Calculated properties

Crystal; Symmetry; System; Functional; Work function φ [eV]
V3CoNi2; P4/mmm; (101) surface, 9.8 Å film; DFT-r2SCAN; 4.44
Cu4 La5 Zn1 (101) surface; P4/mmm; slab thickness = 7.1 Å; DFT-HSE06; 3.16